Simulation summary

Crystal; Symmetry; System; Functional; Remark; Surface formation energy [J m⁻²]
tetragonal NiGe4(101) surface; P4/nbm; 7.6 Å thin film; WC; doubtful: it includes the strain energy of another functional's geometry; 0.74